Simulation summary

formula	space group	case	functional	remark	result
As-doped 2H-WS2 (P63/mmc) with 1% of S sites substituted (3.7×10²⁰ cm⁻³)	-	bulk layered crystal, periodic array of neutral dopants, at the undoped r2SCAN+rVV10 lattice, no spin-orbit coupling	r²SCAN on r²SCAN+rVV10 geometries	the same calculation in HSE06 missed its lab check	computed bandgap shift upon doping, measured between the host-like band edges -0.029 eV
Ti-Sn compound Ti2Sn3	Cmce	r2SCAN structure, axes a < c < b	PBEsol + Boltzmann transport with a constant mean free path	not checked against measurements	orbital magnetoresistance with the field perpendicular to the current (three-axis average, field × mean free path = 100 T nm) 3.5 %; orbital magnetoresistance with the field perpendicular to the current (three-axis average, field × mean free path = 1000 T nm) 86 %; orbital LMR at B × MFP = 100 T nm (mean of three axes) 2.0 %; orbital LMR at B × MFP = 1000 T nm (mean of three axes) 34 %
gaseous AlCl2(AsH3)	-	name: (arsine)dichloroaluminium	PBE0-D3(BJ)//ωB97X-D3(BJ)	not checked against measurements	IE_v 7.52 eV; AIE 6.41 eV; EA_vert 1.11 eV; adiabatic electron affinity for forming the anion as weakly bound fragments 1.89 eV; VDE (fragmented anion, loosely held together) 2.77 eV
ScNiGa2	Cmcm	r2SCAN structure, axes a < c < b	LAK + Boltzmann transport with a constant mean free path	not checked against measurements	orbital magnetoresistance with the field perpendicular to the current (three-axis average, field × mean free path = 100 T nm) 1.1 %; orbital magnetoresistance with the field perpendicular to the current (three-axis average, field × mean free path = 1000 T nm) 25 %; orbital LMR at B × MFP = 100 T nm (mean of three axes) 0.34 %; orbital LMR at B × MFP = 1000 T nm (mean of three axes) 8.1 %
(0001) surface of β-Si3N4 with NH2 and NH coverages of 6.0 and 6.0 nm⁻²	-	Ga atom (bonded to 3 C, and to N of the surface) of intact adsorbed GaMe3, coverage 0.67 per nm²	PBEsol ΔSCF on r²SCAN+rVV10 geometries	its lab check passed, but had no case like this; its calibration, in a metal, may not carry over	Ga 2p3/2 core-electron binding energy (CEBE) from the adsorbate-free substrate's vacuum level on a scale anchored to one measured line 1119.92 eV
monoclinic HfO2(-111), hydroxylated (2.3 nm⁻² terminal OH, 2.3 nm⁻² bridging OH, 2.3 nm⁻² H2O)	-	etch step *Hf + *OH + HCl(g) → *Hf-Cl + H2O(g) (HCl turning OH into H2O), 1.31 nm² cell	r²SCAN+rVV10	not checked against measurements; no saddle was found	E_TS − E_IS 0.00 eV; effective barrier including desorption, defined as the largest rise from any state to a later state 1.17 eV
the Si adatom on Mo/Si-terminated A15 Mo3Si(100)	-	ideal cut, lowest-energy termination	PBEsol + transition-state theory with r²SCAN vibrations	the same calculation in r2SCAN missed its lab check on pure metals' adatoms	common logarithm of the diffusion constant of an individual defect in cm² s⁻¹ at 300 °C along the faster of two perpendicular surface axes -9.1; common logarithm of the thickness–diffusivity product δD (cm³/s) for surface mass transport at 100 °C, stoichiometric crystal, faster of two perpendicular surface directions -29.4; common logarithm of the thickness–diffusivity product δD (cm³/s) for surface mass transport at 300 °C, stoichiometric crystal, faster of two perpendicular surface directions -22.5; common logarithm of the thickness–diffusivity product δD (cm³/s) for surface mass transport at 400 °C, stoichiometric crystal, faster of two perpendicular surface directions -20.7
gas-phase dissociation ZrF2(NMe2) → ZrF(NMe2) + F	-	-	ωB97M-V//ωB97X-D3(BJ)	not checked against measurements; a ground state's spin is unsure	D_0 7.06 eV
Y(HO2)(OH)(H2O)5⁺ (aq)	-	distorted dodecahedral, singlet, ligand bound by 1 O and 1 OH, protonated at coordinated O; ligand, in any protonation state: peroxide	ωB97M-V/SMD//B3LYP-D4 with no outer waters	-	Y–O(ligand) Wiberg bond index 0.45; Wiberg bond order from Y to the ligand's OH 0.23; Y-OH bond order (Wiberg) 0.69; WBI_min(Y–OH2) 0.27; maximum Y–OH₂ Wiberg bond index 0.29
clean amorphous Al2O3 surface	-	surface Al atom (bonded to 4 O, and to O of the adsorbate; 2.4 Å below the adsorbate-free surface's top heavy atom) beside intact adsorbed H2O, coverage 0.90 per nm²	HSE06 ΔSCF on r²SCAN+rVV10 geometries	one small patch, and a learned potential made the glass; its calibration, in a metal, may not carry over; at best metastable, as a reacted form is lower	Al 2p3/2 core-electron binding energy (CEBE) from the adsorbate-free substrate's vacuum level on a scale anchored to one measured line 80.35 eV
amorphous SiO2 surface bearing 4.1 OH groups per nm²	-	reaction O-H* + MoO2Cl2 → O-MoO2Cl* + HCl at a full inhibitor layer of dichlorodimethylsilane (bound by SiMe2Cl2 + H* → SiC2H6Cl* + HCl; 2.8 per nm²), 1.45 nm² cell, gas at 10 Pa	transition-state theory on ωB97M-V//r²SCAN+rVV10	not checked against measurements; one patch of a glass that a learned potential made; the slab has a lower form; with estimated vibrations	Arrhenius activation energy referenced to the adsorbed state at 400 °C 0.81 eV; log10 of the rate constant from the adsorbed state in s⁻¹ at 400 °C 5.7; decadic logarithm of the reverse reaction rate constant, k in s⁻¹, at 400 °C 10.5; decadic logarithm of the reaction probability per incident molecule at 400 °C -8.3
bare TiC(100)	-	reaction SiMe3(NMe2) → C5H14NSi* + H* (by C-H scission; SiMe3(NMe2) = (dimethylamino)trimethylsilane), 1.21 nm² cell	RPBE//r²SCAN+rVV10	r2SCAN+rVV10 missed its lab check on barriers	energy barrier with respect to the adsorbed state 1.23 eV; energy of the transition state with respect to the separated reactants 1.83 eV
bare MgO(100)	-	reaction MgCl2* + NH3(g) → MgCl2(NH3)* at a top Mg atom (originally bonded to 5 O), 1.41 nm² cell	rev-vdW-DF2//r²SCAN+rVV10	not checked against measurements; a state may be metastable	reaction energy of ligand uptake -0.74 eV
a-Ga-Zn-O (cation ratio Ga:Zn = 1:5)	-	O atom (bonded to 1 Ga and 3 Zn; to 2 Ga and 2 Zn without the defect; 2.19 Å from the defect) at an O vacancy (charge +2; the missing O was bonded to 1 Ga and 3 Zn; nearest metals Zn at 2.1 Å, Zn at 2.2 Å, Zn at 2.3 Å, Ga at 2.4 Å and Zn at 3.5 Å)	HSE06 on r²SCAN geometries	such values missed their lab check; a learned potential made the glass; includes a lasting rearrangement of the glass	nuclear quadrupole coupling constant C_Q of ¹⁷O 3.67 MHz
bare Pt(111)	-	one impact of a neutral 14.3 eV Xe atom, incident at 45° from the normal, on a line that passes 0.44 Å from Pt at the top and 1.89 Å from Pt at the top, slab at 0 K, depths below the host's highest atom, negative above it	r²SCAN molecular dynamics	one trajectory, not a mean	E_kin of the slab at 91.1 fs 1.63 eV; E_kin of the slab at 95.2 fs 2.85 eV; E_kin of the slab at 142.1 fs 4.25 eV; E_kin of the slab at 165.1 fs 4.12 eV; E_kin of the slab at 188 fs 3.05 eV; E_kin of the slab at 233.9 fs 2.07 eV
a-Ga-Zn-O (cation ratio Ga:Zn = 1:2)	-	Ga atom (bonded to 4 O; to 5 O without the defect; 3.41 Å from the defect) at interstitial H (charge -1; as H on metal; nearest metals Zn at 1.6 Å, Zn at 1.8 Å, Ga at 2.8 Å, Ga at 2.9 Å and Ga at 3.1 Å)	HSE06 on r²SCAN geometries	such values missed their lab check; a learned potential made the glass; usually not the lowest form at this charge	nuclear quadrupole coupling constant C_Q of ⁷¹Ga -13.1 MHz
a-InGaZnO (In:Ga:Zn = 3:1:2)	-	O atom (bonded to 2 In, 1 Ga and 1 Zn; 2.67 Å from the defect) at an O vacancy holding two H (charge +2; as one H on metal and a hydroxyl; the missing O was bonded to 4 In; nearest metals In at 2.0 Å, In at 2.2 Å, In at 2.3 Å, In at 2.5 Å and Ga at 3.5 Å)	r2SCAN	such values missed their lab check; a learned potential made the glass; includes a lasting rearrangement of the glass; the sign means little, as η is near 1	nuclear quadrupole coupling constant C_Q of ¹⁷O -3.68 MHz; η_Q 0.95
interstitial O at the (114)[1-10] symmetric tilt grain boundary in C11b WSi2	-	one solute atom per 0.82 nm²	PBEsol	not checked against measurements	ΔE_seg for the preferred segregation site, vs an interstitial site in bulk WSi2 (<0 = bound) -2.54 eV
a free-standing (-201) film of 10 cation layers cut from β (C2/m) Ga2O3	-	indexed on a 12.2 × 3.0 × 5.8 Å cell, bare	one-shot HSE06 on r²SCAN+rVV10 orbitals and geometries	not checked against measurements; the k-mesh can miss a band edge	electron affinity (EA) based on the bulk conduction band edge, averaged over the top and bottom surfaces 5.09 eV
the reaction C2H4* → 2 CH2* on Si-terminated tetragonal MoSi2(112)	-	-	r²SCAN+rVV10//rev-vdW-DF2	the same calculation in rev-vdW-DF2 missed its lab check	forward activation barrier from the adsorbed reactant 1.66 eV; E_TS − E(gas-phase reactant) 0.15 eV
amorphous In-Ga-Zn oxide (In:Ga:Zn = 2:2:1)	-	O atom (bonded to 2 Ga and 1 Zn; 3.62 Å from the defect) at interstitial H (charge +1; as a hydroxyl; nearest metals Ga at 2.3 Å, Zn at 2.5 Å, Zn at 2.9 Å, In at 3.0 Å and In at 3.1 Å)	LAK on r²SCAN geometries	such values missed their lab check; a learned potential made the glass	nuclear quadrupole coupling constant C_Q of ¹⁷O 5.16 MHz
interstitial O in amorphous InGaZnO4 of low density (4.75 g/cm³)	-	at a site where it rests at charge 0 as a peroxide ion, with O bonded to Ga at 1.91 Å, Zn at 2.03 Å, and O bonded to Ga at 1.89 Å, Zn at 2.20 Å	HSE06 (relaxed in HSE06)	a learned potential made the glass; not checked against measurements, and a related check on crystals missed; one site in one model; a lower form of another sort isn't counted	defect correlation energy U_eff -0.91 eV
polar orthorhombic (Pca21) HfO2 with V on 3.12% of the cation sites and N on 1.56% of the anion sites	-	stress-free, one quasi-random Hf31VO63N cell, single domain, axis 1 the long one and 3 along the polarization as counted from fluorite	HSE06	not checked against measurements	d33 -1.5 pm/V; d31 -5.9 pm/V; d32 -1.6 pm/V; d15 -5.4 pm/V; d24 5.5 pm/V; d33,f (clamped film, along c) -3.38 pm/V
the second transition state in the aqueous cleavage of the Si-Si bond of SiH2(OH)-SiH2CH3 (a cluster model of carbon-doped silicon) by F⁻	-	3 further explicit waters, etchant at 1 mol/L, associative path; at this point: Si-Si breaks	ωB97M-V/SMD//B3LYP-D4	-	bond order (Wiberg) of the Si–Si linkage to the departing fragment 0.22; q_IAO(central Si) 1.37 e; leaving-silicon IAO charge 0.03 e
WC	P-6m2	dissolved Na, rich limits set by the pure elements or spontaneous vacancies, ignoring other compounds	PBEsol on r²SCAN geometries	the same calculation in r2SCAN missed its lab check; may not be converged with the cell's size; this route is in doubt	Q (V_W mechanism, equilibrium, W-rich, from the most stable site) 9.47 eV; C-rich equilibrium activation enthalpy of diffusion via V_W, with its most stable site as the zero of energy 8.98 eV
CF2O adsorbed on the Ir(111) surface	-	-	rev-vdW-DF2	-	minimum adsorbate–surface O–Ir distance 2.20 Å; minimum adsorbate–surface C–Ir distance 2.07 Å; length of the O–C bond in the adsorbed state 1.40 Å; length of the C–F bond in the adsorbed state 1.37 Å
dissociation of TiCl3(OCH2CF3) into TiCl2(OCH2CF3) and Cl in the gas phase	-	-	r²SCAN-D4//ωB97X-D3(BJ)	not checked against measurements	D_0 4.25 eV
bare W(110)	-	reaction [C4H7O]* + Hf(NMe2)4 → NMe2* + [C4H7O]Hf(NMe2)3* (Hf(NMe2)4 = tetrakis(dimethylamido)hafnium) at a full inhibitor layer of butanal (bound by butanal → C4H7O* + ½ H2; 4.0 per nm²), less one molecule per cell,, 1.48 nm² cell	r²SCAN+rVV10	-	transition-state Bader charge of the reacting W atom 0.46 e; transition-state Bader charge of the reacting O atom -1.20 e; transition-state Bader charge of the reacting Hf atom 2.43 e; transition-state Bader charge of the reacting N atom -1.22 e
diamond cubic Si	-	Ag_{i} defect, charge +1, no free-carrier scattering, 1e20 defects/cm³	PBEsol (partly with r²SCAN force constants) + T-matrix and Boltzmann transport	the same calculation in r2SCAN missed its lab check on dopants that give free carriers	lattice thermal conductivity at 300 K with defect scattering from force-constant changes only (defect mass neglected) 98.8 W/(m K)
dissociative electron capture by CHF2CF2CHF2 in the gas phase giving CHF2CF2 + CHF2⁻	-	parent molecule: 1,1,2,2,3,3-hexafluoropropane	B2GP-PLYP-D3(BJ)//ωB97X-D3(BJ)	not checked against measurements	thermochemical onset at 0 K 3.23 eV
Sc-substituted wurtzite AlN (33.3% cation-site substitution)	-	(0001) film at -3% biaxial strain, one quasi-random Al32Sc16N48 cell, uniform polarization reversal through the layered hexagonal structure	HSE06 on r²SCAN+rVV10 geometries	-	computed band gap (at the transition state) 2.62 eV
neutral Ge–Sn bond hydrolysis in GeH2(OH)–SnH3 (GeSn cluster model) in water	-	3 further explicit waters, in pure water, direct path with no adduct	LC-ωPBE-D3(BJ)/SMD//B3LYP-D4	this method missed its lab check; the change with temperature is unreliable	decadic logarithm of the Eyring–Polanyi rate per bond in s⁻¹ at 80 °C in neat water -8.0; decadic logarithm of the Eyring–Polanyi rate per bond in s⁻¹ at 160 °C in neat water -5.5